First-principles data

| Compound | Symmetry | Case | Functional | Work function [eV] |
|---|---|---|---|---|
| (010) LaPd8In2 surface | P-1 | film thickness 6.2 Å | r2SCAN | 4.58 |